Calculated properties

When a neutral O vacancy (site 4 of 5) in MgZn4O5 (space group R3m) (30-atom cell) is calculated with optB88-vdW, the calculated largest energy gap near the Fermi level is 1.231 eV and the calculated ε(lowest unoccupied) − ε(highest occupied) is 1.231 eV. Experiment gives Zn0.8Mg0.2O (alloy, wurtzite, P63mc) an optical gap of 3.75 eV (film, 300 K, nominal composition, Mg fraction 0.1725 by EDX, Tauc plot of absorption).
When the (010) surface of InGa3As3Sb (space group Cm) (d_slab = 10.4 Å) is calculated with HSE06+D3(BJ), the calculated smallest direct gap is 1.392 eV.